Simulation summary

Within PBE+D3(BJ), Sb2SSeTe [R3m] is found to have a formation energy of -0.25 eV per atom.

ordered Hf₀.₈Ti₀.₂N [I4/mmm] was studied in PET-MAD-S 1.6 (machine-learned potential), where its formation energy equals -1.92 eV per atom.

Within DFT-PBE, ordered Hf₀.₇₅Zr₀.₂₅O₂ [I-42m] is found to have a formation energy of -3.49 eV per atom.

Within DFT-PBEsol, Fe₂Pt₂NiPd [P1] (remark: doubtful: it includes the strain energy of another functional's geometry) is found to have a formation energy of -0.09 eV per atom.

Within rev-vdW-DF2, a 2D sheet of Zn₃SiSe [P3m1] (1 layer) is found to have a formation energy of 0.11 eV per atom.

ZrCl4 [P2/c] was studied in DFT (LDA) (remark: doubtful: it includes the strain energy of another functional's geometry), where its formation energy equals -1.99 eV per atom. When ZrCl4 (P2/c) is measured, the formation enthalpy is -982.6 kJ/mol (298 K).

Within DFT-PBEsol, FePdAs₂Se₂ [P2₁] is found to have a formation energy of -0.40 eV per atom.

Within DFT-PBE, InGaAl2O6 [R3] (remark: doubtful: it includes the strain energy of another functional's geometry) is found to have a formation energy of -2.23 eV per atom.

ZnSiN₂ [R-3m] was studied in PET-OMat-S (machine-learned potential), where its formation energy equals -0.37 eV per atom.

BaPSe₃ [P2₁/c] was studied in DFT-PBE, where its formation energy equals -1.03 eV per atom.

A 2D sheet of Hf₃S₅Se [R3] (1 layer) was studied in PBE+D3(BJ), where its formation energy equals -1.54 eV per atom.

Within RPBE, PbSbO2Br [I4mm] is found to have a formation energy of -1.04 eV per atom.